{"formula": "O vacancy near the interface of amorphous SiO₂ on one-layer MoS₂", "case": "8.0 Å into the amorphous SiO2 from interface 1, total charge 0, reaction: Si-Si + H2 → Si-H + H-Si", "xc": "RPBE", "remark": "one path at one site in one model; may include a change elsewhere in the stack; not checked against measurements", "relative energy of the initial state (zero: separated neutral site and H₂ gas molecule) [eV]": 0.51, "relative energy of the transition state (zero: separated neutral site and H₂ gas molecule) [eV]": 2.38, "final-state energy relative to the isolated neutral site and gas-phase H₂ [eV]": -0.71}